When an O atom (bonded to 1 In, 1 Ga and 2 Zn; 2.61 Å from the defect) at interstitial H (charge -1; as H on metal; nearest metals Ga at 1.6 Å, Zn at 1.8 Å, Zn at 2.9 Å, Ga at 3.1 Å and Zn at 3.5 Å) in amorphous InGaZnO4 is calculated with HSE06 on r2SCAN geometries (remark: such values missed their lab check; a learned potential made the glass; usually not the lowest form at this charge; includes a lasting rearrangement of the glass), the ¹⁷O quadrupole coupling constant (C_Q) is -1.63 MHz.